| Compound | Case | Functional | Remark | Result |
|---|---|---|---|---|
| gaseous SiH2BrI⁺ | doublet, cation of: bromoiodosilane | ωB97X-D3(BJ) | - | Si-H distance (center to ligand) 1.465 Å; Si-Br distance 2.213 Å; Si-I distance 2.468 Å; Br-Si-H angle 113 degrees; Br-Si-I angle 82 degrees; H-Si-H angle 120 degrees |
| first transition state in the aqueous oxidation of the Si-H bond of SiH-H on an edge of a ten-atom cage cut from silicon and capped with H, as on a (100) face (a cluster model of silicon) by H2O2 | 3 further explicit waters, etchant at 1 mol/L, multistep oxidation; at this point: Si-O forms and 2 H transfers | B3LYP-D4/C-PCM | - | Si-H distance (bond to the leaving group) 1.498 Å; magnitude of the imaginary frequency 437 cm-1; Si-O distance (forming bond) 2.005 Å; angle between the forming bond and the bond to the leaving group 79 degrees |
| second transition state in the aqueous cleavage of the Si-H bond of SiH(SiH3)2-H (a cluster model of silicon) by HF2⁻ | 6 further explicit waters, etchant at 1 mol/L, associative path; at this point: Si-H breaks and H transfer | B3LYP-D4/C-PCM | - | Si-H distance (bond to the leaving group) 1.908 Å; magnitude of the imaginary frequency 491 cm-1 |
| the second transition state in the aqueous cleavage of the Si-H bond of SiH2(SiH3)-H (a cluster model of silicon) by HF2⁻ | 3 further explicit waters, etchant at 1 mol/L, associative path; at this point: Si-H breaks and H transfer | B3LYP-D4/C-PCM | - | Si-H distance (bond to the leaving group) 1.827 Å; magnitude of the imaginary frequency 374 cm-1 |
| second transition state in the aqueous oxidation of the Si-H bond of Si(OSiH3)(SiH3)2-H (a cluster model of silicon's native oxide) by peracetic acid | 3 further explicit waters, etchant at 1 mol/L, multistep oxidation; at this point: H-O forms, Si-H breaks, O-O breaks and H transfer | B3LYP-D4/C-PCM | - | Si-H distance (bond to the leaving group) 1.590 Å; magnitude of the imaginary frequency 463 cm-1 |
| the transition state in the aqueous cleavage of the Si-H bond of Si-H on the dimer of a nine-atom cage cut from Si(100) and capped with H (a cluster model of silicon) by HF | 3 further explicit waters, etchant at 1 mol/L, direct path with no adduct; at this point: Si-F forms, Si-H breaks and 3 H transfers | B3LYP-D4/C-PCM | - | Si-H distance (bond to the leaving group) 1.810 Å; magnitude of the imaginary frequency 958 cm-1; Si-F distance (forming bond) 1.692 Å; angle between the forming bond and the bond to the leaving group 82 degrees |
| gaseous SiH2(NHtBu) | name: (tert-butylamido)dihydridosilicon | ωB97X-D3(BJ) | - | Si-H distance (center to ligand) 1.494 Å; Si-N distance 1.723 Å; H-Si-H angle 110 degrees; smallest H-Si-N angle 105 degrees; largest H-Si-N angle 111 degrees |
| gaseous SiHClBr2 | name: dibromochlorosilane | ωB97X-D3(BJ) | - | Si-H distance 1.466 Å; Si-Cl distance 2.029 Å; Si-Br distance (center to ligand) 2.188 Å; Br-Si-Br angle 110 degrees; smallest Br-Si-Cl angle 109 degrees; largest Br-Si-Cl angle 110 degrees |
| intermediate in the aqueous cleavage of the Si-H bond of Si(GeH3)(SiH3)2-H (a cluster model of SiGe) by OH⁻ | 3 further explicit waters, etchant at 1 mol/L, associative path; at this point: adduct | B3LYP-D4/C-PCM | - | Si-H distance (bond to the leaving group) 1.483 Å; Si-O distance (new bond) 1.778 Å; angle between the new bond and the bond to the leaving group 94 degrees |
| the first transition state in the aqueous oxidation of the Si-H bond of Si(OSiH3)2(SiH3)-H (a cluster model of silicon's native oxide) by peracetic acid | 3 further explicit waters, etchant at 1 mol/L, multistep oxidation; at this point: Si-O forms and 2 H transfers | B3LYP-D4/C-PCM | - | Si-H distance (bond to the leaving group) 1.487 Å; magnitude of the imaginary frequency 474 cm-1; Si-O distance (forming bond) 1.942 Å; angle between the forming bond and the bond to the leaving group 78 degrees |
| the gas-phase ligand exchange SiCl4 + SiH2Cl2 → SiHCl3 + SiHCl3 | - | ωB97X-D3(BJ) | - | Si-H distance (new bond in the product) 1.47 Å; Si-H Mayer bond order (new bond in the product) 0.94; Si-Cl distance (new bond in the product) 2.03 Å; Si-Cl Mayer bond order (new bond in the product) 1.22; Hirshfeld charge on the Si in the product 0.35 e |
| Si(SiH3)F2-H(aq) | initial state, bond at the dash not yet attacked | B3LYP-D4/C-PCM | - | Si-H distance (bond to the leaving group) 1.476 Å |
| gas-phase oxidative insertion of Rh(acac) into SiH2Cl2 to give RhH(SiHCl2)(acac) | acac: acetylacetonate | ωB97X-D3(BJ) | - | Si-H distance (reacting bond in the second reactant) 1.47 Å; Si-H Mayer bond order (reacting bond in the second reactant) 0.94; Hirshfeld charge on the Si in the second reactant 0.35 e |
| the first transition state in the aqueous cleavage of the Si-H bond of SiH2(SiH3)-H (a cluster model of silicon) by OH⁻ | 3 further explicit waters, etchant at 1 mol/L, associative path; at this point: Si-O forms | B3LYP-D4/C-PCM | - | Si-H distance (bond to the leaving group) 1.484 Å; magnitude of the imaginary frequency 105 cm-1; Si-O distance (forming bond) 2.349 Å; angle between the forming bond and the bond to the leaving group 78 degrees |
| gaseous SiHMe2Cl⁺ | doublet, cation of: chlorodimethylsilane | ωB97X-D3(BJ) | - | Si-H distance (center to ligand) 1.471 Å; shortest Si-C distance (center to ligand) 1.829 Å; longest Si-C distance (center to ligand) 2.210 Å; Si-Cl distance 1.988 Å; C-Si-C angle 103 degrees; smallest C-Si-Cl angle 99 degrees |
| first transition state in the aqueous cleavage of the Si-H bond of SiH(SiH3)2-H (a cluster model of silicon) by HF | 3 further explicit waters, etchant at 1 mol/L, associative path; at this point: Si-F forms and 2 H transfers | B3LYP-D4/C-PCM | - | Si-H distance (bond to the leaving group) 1.490 Å; magnitude of the imaginary frequency 240 cm-1; Si-F distance (forming bond) 1.976 Å; angle between the forming bond and the bond to the leaving group 85 degrees |
| TS(MoOCl3 + SiH4 → MoH(SiH3O)Cl3, gas-phase addition) | reaction path with 2S+1 = 2 | ωB97X-D3(BJ) | - | Si-H distance (breaking bond) 1.79 Å; Si-H Mayer bond order (breaking bond) 0.37; Mo-H distance (forming bond) 1.78 Å; Mo-H Mayer bond order (forming bond) 0.54; Si-O distance (forming bond) 1.97 Å; Si-O Mayer bond order (forming bond) 0.55 |
| gas-phase oxidative addition of SiH2Cl2 to Rh(CH2CHCH2)(CO)2 to form RhH(CH2CHCH2)(SiHCl2)(CO)2 | - | ωB97X-D3(BJ) | a species has a lower, rearranged form | Si-H distance (broken bond, in the product) 2.32 Å; Si-H Mayer bond order (broken bond, in the product) 0.12; Rh-Si distance (new bond in the product) 2.30 Å; Rh-Si Mayer bond order (new bond in the product) 0.87; Rh-H distance (new bond in the product) 1.58 Å; Rh-H Mayer bond order (new bond in the product) 0.78 |
| gas-phase abstraction reaction of SiH2I2 with CH3 to give SiHI2 and CH4 | - | ωB97X-D3(BJ) | - | Si-H distance (reacting bond in the first reactant) 1.48 Å; Si-H Mayer bond order (reacting bond in the first reactant) 0.94; Hirshfeld charge on the Si in the first reactant 0.24 e |
| gaseous SiHBr2⁻ | singlet, anion of: dibromosilyl radical | ωB97X-D3(BJ) | - | Si-H distance 1.524 Å; Si-Br distance (center to ligand) 2.382 Å; Br-Si-Br angle 99 degrees; Br-Si-H angle 92 degrees |
| first transition state in the aqueous oxidation of the Si-H bond of Si(SiH3)3-H (a cluster model of silicon) by HO2⁻ | 3 further explicit waters, etchant at 1 mol/L, multistep oxidation; at this point: Si-O forms | B3LYP-D4/C-PCM | - | Si-H distance (bond to the leaving group) 1.544 Å; magnitude of the imaginary frequency 73 cm-1; Si-O distance (forming bond) 2.207 Å; angle between the forming bond and the bond to the leaving group 177 degrees |
| intermediate in the aqueous cleavage of the Si-H bond of Si(SiH3)(OH)2-H (a cluster model of silicon) by HF2⁻ | 3 further explicit waters, etchant at 1 mol/L, associative path; at this point: adduct | B3LYP-D4/C-PCM | - | Si-H distance (bond to the leaving group) 1.485 Å; Si-F distance (new bond) 1.796 Å; angle between the new bond and the bond to the leaving group 89 degrees |
| gaseous SiHBr⁺ | doublet, cation of: bromosilylene | ωB97X-D3(BJ) | - | Si-H distance 1.497 Å; Si-Br distance 2.100 Å; Br-Si-H angle 117 degrees |
| second transition state in the aqueous cleavage of the Si-H bond of SiH(SiH3)2-H (a cluster model of silicon) by OH⁻ | 3 further explicit waters, etchant at 1 mol/L, associative path; at this point: Si-H breaks | B3LYP-D4/C-PCM | - | Si-H distance (bond to the leaving group) 2.543 Å; magnitude of the imaginary frequency 138 cm-1 |